1. HgAtF [P-1]: r²SCAN+SOC energy separation of the spin-split valence bands 0.00 meV, valence-band spin-splitting constant 0.00 eV Å, energy separation of the spin-split conduction bands 0.00 meV, spin-splitting coefficient αCB 0.00 eV Å
2. Mn5Ge3 [C2/c]: r2SCAN meta-GGA DOS at EF 0.58 per eV per atom
3. Pd3CrS4 [P-43m]: r2SCAN meta-GGA ωp 2.96 eV, vF,rms 3.37 ×10⁵ m/s, ρλ 19.9 ×10⁻¹⁶ Ω m²
4. Ti2W2C3 [C2/m]: r2SCAN meta-GGA real part of the dielectric constant at a wavelength of 633 nm 4.8, dielectric loss factor ε″ at 633 nm wavelength 22
5. Pd8Sn2Sb [C2/m]: r2SCAN meta-GGA electron occupation of the 5s subshell per antimony atom 1.5, centroid of the occupied Sb 5s PDOS (EF = 0) -10.33 eV, electron occupation of the 5p subshell per antimony atom 3.2, centroid of the occupied Sb 5p PDOS (EF = 0) -4.47 eV
6. Sc3MgCo2 [P4/mmm]: r2SCAN meta-GGA N_3d(EF) of Sc in states/(eV·Sc atom) 0.37, N_3d(EF) of Co in states/(eV·Co atom) 0.11
7. KGdMgS3 [P2_1/m]: r²SCAN+rVV10 shifted to the HSE06 gap threshold energy for direct absorption of 1 per micrometer 3.97 eV, calculated excess of the optical onset over the energy gap 0.25 eV, threshold energy for direct absorption of 10 per micrometer 4.12 eV, direct contribution to the absorption coefficient at 589 nm 0.00 per μm, limiting efficiency of a 0.5-micrometre-thick solar cell based on the direct absorption spectrum 0.1 %
8. Nb3Ru4Cu [I4/mmm]: r2SCAN meta-GGA (remark: metallic, and in good metals electrons carry most of the heat) κel at 300 K from the Wiedemann–Franz relation 24 W m⁻¹ K⁻¹, bulk-to-shear modulus ratio 2.36, speed of sound (longitudinal) 6.10 km/s, vt 3.17 km/s, mean sound speed 3.55 km/s, Debye temperature θD 428 K, theoretical minimum κL 1.1 W m⁻¹ K⁻¹